Computed values

Calculations on GdLa6Se8 (space group Fm-3m, no. 225) (-1.2% biaxial strain in the (001) plane) with PBEsol yield a theoretical band gap Eg of 0.00 eV.